Computed values

hcp Ru(0001) / 7.2 N atoms per nm² / CsCl-type RuAl(110) junction, stack given from the bottom up, 15/8 in-plane cell matching, maximum strain 2%, parallel close-packed rows | GGA-PBEsol (remark: the same calculation in r2SCAN missed its lab check; an idealized interface; a lower structure may exist) | minimum work of separation 3.45 J m-2